First-principles data

We ran r2SCAN+U+rVV10 with independent particles and r2SCAN+U+rVV10's gap, where absorption reaches 1 per μm on TaVO4 in I41md (gap: own, wavelength: 633, thickness: 200) (remark: by direct transitions alone, 0.12 eV above the indirect gap) and found that its E(α = 1 μm⁻¹) is 1.35 eV.
When orthorhombic Br7 Cs3 S2 Ti2 in Cmcm is calculated with r2SCAN with independent particles and HSE06's gap, where absorption reaches 1 per μm, the E(α = 1 μm⁻¹) is 2.47 eV.
We ran r2SCAN with independent particles and G0W0's gap, where absorption reaches 1 per μm on wurtzite ZnS (gap: G0W0, wavelength: 193, thickness: 500) and found that its E(α = 1 μm⁻¹) is 3.71 eV.
When orthorhombic Ba1 S7 Tl4 in Pmn2₁ is calculated with an independent-particle absorption spectrum (r2SCAN+rVV10, shifted to HSE06's gap) (remark: by direct transitions alone, 0.14 eV above the indirect gap), the E(α = 1 μm⁻¹) is 1.75 eV.
We ran r2SCAN+rVV10 with independent particles and HSE06's gap, where absorption reaches 1 per μm on hexagonal Rb2 Te2 in P6₃/mmc and found that its E(α = 1 μm⁻¹) is 1.62 eV.
We ran r2SCAN+rVV10 with independent particles and HSE06's gap, where absorption reaches 1 per μm on perovskite SrHfS₃ (gap: HSE06, wavelength: 248, thickness: 500) and found that its E(α = 1 μm⁻¹) is 2.37 eV.
When monoclinic N1 O5 Ta2 Y1 in Pc (gap: HSE06, wavelength: 589, thickness: 500) is calculated with r2SCAN with independent particles and HSE06's gap, where absorption reaches 1 per μm, the E(α = 1 μm⁻¹) is 4.47 eV.
We ran r2SCAN+U with independent particles and r2SCAN+U's gap, where absorption reaches 1 per μm on BaCuO2 in Cmcm (remark: by direct transitions alone, 0.07 eV above the indirect gap) and found that its E(α = 1 μm⁻¹) is 1.67 eV.
When orthorhombic Ba6 O11 Pt1 Ti2 in Immm is calculated with r2SCAN+rVV10 with independent particles and HSE06's gap, where absorption reaches 1 per μm (remark: by direct transitions alone, 0.68 eV above the indirect gap), the E(α = 1 μm⁻¹) is 3.62 eV.
We ran r2SCAN with independent particles and HSE06's gap, where absorption reaches 1 per μm on trigonal Ga8 In4 Li6 S5 Se12 Zn2 in P3̄m1 (remark: 0.54 eV above the gap) and found that its E(α = 1 μm⁻¹) is 1.86 eV.
When monoclinic Ag2 Cd1 Ge1 Se2 Te2 in C2 is calculated with r2SCAN with independent particles and HSE06's gap, where absorption reaches 1 per μm, the E(α = 1 μm⁻¹) is 0.84 eV.
When tetragonal Au3 Gd1 O6 in I4₁/a (gap: HSE06, wavelength: 589, thickness: 500) is calculated with r2SCAN with independent particles and HSE06's gap, where absorption reaches 1 per μm (remark: 0.39 eV above the gap), the E(α = 1 μm⁻¹) is 3.29 eV.
When SnMoO4 in I41/a is calculated with r2SCAN with independent particles and HSE06's gap, where absorption reaches 1 per μm (remark: by direct transitions alone, 0.21 eV above the indirect gap), the E(α = 1 μm⁻¹) is 2.65 eV.
We ran r2SCAN with independent particles and r2SCANh's gap, where absorption reaches 1 per μm on orthorhombic Ag1 La1 O6 Ti2 in Cmmm (gap: own, wavelength: 589, thickness: 500) and found that its E(α = 1 μm⁻¹) is 3.18 eV.
When Mg3GaAlTe4 in I-4m2 is calculated with r2SCAN+rVV10 with independent particles and HSE06's gap, where absorption reaches 1 per μm (remark: 0.77 eV above the gap), the E(α = 1 μm⁻¹) is 1.42 eV.
We ran r2SCAN with independent particles and HSE06's gap, where absorption reaches 1 per μm on tetragonal Ge6 La3 N11 in P4bm (gap: HSE06, wavelength: 589, thickness: 500) (remark: by direct transitions alone, 0.26 eV above the indirect gap) and found that its E(α = 1 μm⁻¹) is 4.52 eV.
We ran r2SCAN+rVV10 with independent particles and HSE06's gap, where absorption reaches 1 per μm on trigonal Al3 Br4 Ga1 I4 In4 Te8 in P3m1 (remark: 0.63 eV above the gap) and found that its E(α = 1 μm⁻¹) is 2.32 eV.
We ran r2SCAN+U with independent particles and r2SCAN+U's gap, where absorption reaches 1 per μm on HoCuO3 in Pnma (remark: by direct transitions alone, 0.12 eV above the indirect gap) and found that its E(α = 1 μm⁻¹) is 1.22 eV.
When monoclinic CuO in C2/c is calculated with r2SCAN+U with independent particles and r2SCAN+U's gap, where absorption reaches 1 per μm (remark: by direct transitions alone, 0.86 eV above the indirect gap), the E(α = 1 μm⁻¹) is 1.76 eV.
When tetragonal Al1 Ga1 Sb2 in P4̄m2 is calculated with r2SCAN+rVV10 with independent particles and HSE06's gap, where absorption reaches 1 per μm (remark: by direct transitions alone, 0.22 eV above the indirect gap), the E(α = 1 μm⁻¹) is 1.32 eV.
We ran r2SCAN with independent particles and G0W0's gap, where absorption reaches 1 per μm on tetragonal O7 Sn4 in P4₂/m (gap: G0W0, wavelength: 589, thickness: 500) (remark: by direct transitions alone, 1.61 eV above the indirect gap) and found that its E(α = 1 μm⁻¹) is 3.24 eV.
We ran r2SCAN with independent particles and G0W0's gap, where absorption reaches 1 per μm on wolframite-type InVO₄ in P2/c and found that its E(α = 1 μm⁻¹) is 3.13 eV.
When rhombohedral Hf1 Mo6 S8 in R3̄ is calculated with an independent-particle absorption spectrum (r2SCAN, shifted to HSE06's gap) (remark: by direct transitions alone, 0.10 eV above the indirect gap), the E(α = 1 μm⁻¹) is 1.00 eV.
We ran r2SCAN with independent particles and HSE06's gap, where absorption reaches 1 per μm on rhombohedral Hf1 O6 Sn2 Ti1 in R3m (gap: HSE06, wavelength: 589, thickness: 500) (remark: by direct transitions alone, 0.11 eV above the indirect gap) and found that its E(α = 1 μm⁻¹) is 3.25 eV.
We ran r2SCAN with independent particles and HSE06's gap, where absorption reaches 1 per μm on trigonal Al2 Se3 Zn1 in P3m1 (remark: by direct transitions alone, 0.61 eV above the indirect gap) and found that its E(α = 1 μm⁻¹) is 2.56 eV.
When perovskite BiInO₃ in Pna2₁ (gap: HSE06, wavelength: 589, thickness: 500) is calculated with r2SCAN with independent particles and HSE06's gap, where absorption reaches 1 per μm (remark: by direct transitions alone, 0.14 eV above the indirect gap), the E(α = 1 μm⁻¹) is 4.36 eV.
When trigonal Cu2 Ge2 H1 I3 in P3m1 is calculated with r2SCAN with independent particles and HSE06's gap, where absorption reaches 1 per μm, the E(α = 1 μm⁻¹) is 0.98 eV.
When monoclinic Br5 Si1 Y1 in P2₁/m is calculated with r2SCAN with independent particles and HSE06's gap, where absorption reaches 1 per μm, the E(α = 1 μm⁻¹) is 2.55 eV.
We ran r2SCAN+rVV10 with independent particles and HSE06's gap, where absorption reaches 1 per μm on rhombohedral In8 S7 Te1 in R3m and found that its E(α = 1 μm⁻¹) is 1.69 eV.
When rhombohedral Cd4 Se5 Zn1 in R3m is calculated with r2SCAN with independent particles and HSE06's gap, where absorption reaches 1 per μm, the E(α = 1 μm⁻¹) is 1.62 eV.
We ran an independent-particle absorption spectrum (r2SCAN, shifted to G0W0's gap) on zincblende BSb (remark: by direct transitions alone, 2.15 eV above the indirect gap) and found that its E(α = 1 μm⁻¹) is 3.45 eV.
We ran r2SCAN+rVV10 with independent particles and HSE06's gap, where absorption reaches 1 per μm on orthorhombic Cu3 Na3 S2 Se1 in Pmmn and found that its E(α = 1 μm⁻¹) is 1.55 eV.